| formula | space group | case | method | V/N [Å3/atom] |
|---|---|---|---|---|
| Ti3Si4C7 | R3m | at p = 4.5 GPa | PBEsol | 11.1 |
| Mo4WAl | C2/m | (001)-plane biaxial strain: +1% | r2SCAN | 15.7 |
| Au7Pd2In2 | C2/m | - | PBEsol | 18.4 |
| Ru6BSi2 | P-62m | - | PBEsol | 12.2 |
| Ba2BiVN4 | P4mm | at p = 8 GPa | r2SCAN | 16.7 |
| Mo3Au2 | I4/mmm | - | r2SCAN | 16.4 |
| Ta5WCo4 | P4/mmm | - | r2SCAN | 14.6 |
| Ta3Pb | I-42m | - | SevenNet-l3i5 (machine-learned potential) | 20.1 |
| Sr3Ga2As4 | C2/c | (100)-plane biaxial strain: +1.6% | PBEsol | 27.1 |
| Pt2Si3 | P6_3/mmc | at p = 4 GPa | AM05 | 15.4 |
| ordered PbGe0.4Sn0.6 | Imm2 | - | PET-MAD-S 1.6 (machine-learned potential) | 35.8 |
| Ni3Zn3Ga2 | Pmmm | - | HSE06 | 12.6 |
| Y5N3O3 | Pmm2 | - | SevenNet-l3i5 (machine-learned potential) | 20.7 |
| WCo6Al5 | Cmmm | spins ferromagnetic | PBEsol | 11.7 |
| Y4As3 | R-3m | at p = 4 GPa | r2SCAN | 25.3 |
| V2Se5 | Pmmn | - | r2SCAN+rVV10 | 28.3 |
| AlB4N5 | I-4 | uniaxial strain ε = -1.5% along [001] | TPSS | 6.7 |
| GeSi4C4Sn | Cm | - | PET-MAD-S 1.6 (machine-learned potential) | 13.0 |
| GeTiO3 | Pm-3m | - | r2SCAN | 11.5 |
| MoNi5Al4 | P4/mmm | (001)-plane biaxial strain: +0.5% | PET-OMat-S (machine-learned potential) | 12.2 |
| MnVO4 | Pmc21 | - | r2SCAN+rVV10 | 10.3 |
| La2Ni4AlSi3 | P-4m2 | - | r2SCAN | 16.4 |
| MoPt5Cu4 | P4/mmm | (001)-plane biaxial strain: -2% | SevenNet-0 (machine-learned potential) | 14.1 |
| Ti4Ir2Co4NiPtAl4 | I-42m | -2% uniaxial strain along [001] | CHGNet 0.3.0 (machine-learned potential) | 13.4 |